Q: What does HSE06 give for W2STe2Se (space group Cm, No. 8) (remark: doubtful: it includes the strain energy of another functional's geometry)?
A: The enthalpy of mixing ΔH_mix from the P3m1 end members W2STe3 and W2SSe3 is 8.801 meV/atom.